We ran r2SCAN+rVV10 on orthorhombic La3RhBi [Cmcm] and found that its total spin magnetic moment with spin-orbit coupling is 0.55 μB per formula unit.

When G-phase Nb6Fe16Si7 is calculated with r²SCAN, the mean atoms-in-molecules (AIM) basin volume for Nb is 15.2 Å^3, the mean atoms-in-molecules (AIM) basin volume for Fe is 11.6 Å^3 and the mean atoms-in-molecules (AIM) basin volume for Si is 13.2 Å^3.

We ran r2SCAN+rVV10 on monoclinic MgSn5Te6 [C2/m] and found that its electron effective mass at 14° from the a axis is 0.17 m_e, its effective mass of electrons along the crystallographic b axis is 0.24 m_e and its me* (14° from c*) is 0.29 m_e.

We ran r²SCAN on Hf4Fe5Al [P4/mmm] and found that its local magnetic moment on Al is -0.09 μ_B.